First-principles data

With PBEsol on HSE06 geometries, we obtain for Al on Hf's site next to La on Zr's site in HfZrO4 (Pc) (polar orthorhombic phase, Hf and Zr in alternate (001) planes, charge -1, spin 1/2, about C1 symmetry, nucleus: Zr with 7 O at 2.06 to 2.28 Å, 2.14 Å from the atom with the most spin) (remark: this charge is never the stable one) an e²qQ/h (⁹¹Zr) of 30.0 MHz and a spin density integrated over the atom's Voronoi cell of -0.013 electrons. Calculations on the nitrogen–chlorine complex (N_{O}–Cl_{O}) in m-O2Zr (charge -1, spin 1/2, on the O site with 4 Zr at a mean 2.21 Å and the O site with 3 Zr at a mean 2.09 Å, about C1 symmetry, nucleus: Zr with 6 O at 2.10 to 2.28 Å and 1 Cl at 2.42 Å, with the most spin) with PBEsol on HSE06 geometries (remark: not checked against measurements) yield an e²qQ/h (⁹¹Zr) of -21.1 MHz. Calculations on a vacancy of O in ZrSiO4 (I41/amd) (charge +1, spin 1/2, about Cs symmetry, nucleus: Zr with 7 O at 2.08 to 2.23 Å, 3.13 Å from the atom with the most spin) with r2SCAN on HSE06 geometries (remark: this charge is never the stable one) yield an e²qQ/h (⁹¹Zr) of -41.2 MHz and a spin density integrated over the atom's Voronoi cell of 0.046 electrons. With PBEsol on HSE06 geometries, we obtain for the zirconium–tin complex (Zr_{Si}–Sn_{Si}) in alpha-quartz O2Si (P3_221) (charge +1, spin 1/2, about C1 symmetry, nucleus: Zr with 6 O at 1.89 to 2.74 Å, part of the defect, 2.33 Å from the atom with the most spin) an e²qQ/h (⁹¹Zr) of -68.6 MHz and a spin density integrated over the atom's Voronoi cell of -0.011 electrons.